CuPt-ordered InGaSb2 (R3m), (11-20) surface, 4.4 Å film; DFT (PBE); CBM depth below vacuum 3.71 eV